We ran GGA-PBEsol on Pt2CuAl in Fm-3m, no. 225 (remark: without LO-TO splitting) and found that its top zone-centre optical mode is 282 1/cm.
When Sr4PBiO in I4mm is calculated with r²SCAN (remark: doubtful), the m_h* (harmonic average over directions) is 0.360 mₑ.
When CdCu in P-6m2, no. 187 (cell parameters taken from AuCu) is calculated with HSE, the near-Fermi-level density of states (DOS, window half-width ≈ 0.2 eV) is 0.247 states/eV per atom and the average Fermi velocity is 14.23 10⁵ m/s.
We ran HSE on WC-type molybdenum monocarbide (+2% biaxial (0001) strain at constant perpendicular cell length) and found that its lowest optical-branch frequency at the BZ center (negative for an imaginary mode) is 502.2 1/cm.